Task: estimate the optB88-vdW result for orthorhombic LaRhO3.
Answer: ΔEf -2.4 eV/atom

Q: What does r2SCAN+D3 give for hexagonal Ba4Ge3S9Cl2 (space group P6_3)?
A: The ΔEf is -1.6 eV/atom.

Q: What does r2SCAN+D4 give for alpha-TiPd?
A: The ΔEf is -0.5 eV/atom.

Task: estimate the revPBE result for fluorite CdF2 (space group Fm-3m).
Answer: ΔEf -2.1 eV/atom
Experimentally, CdF2 (Fm-3m) has a formation enthalpy of -164.9 kcal/mol, or -2.384 eV/atom (298 K).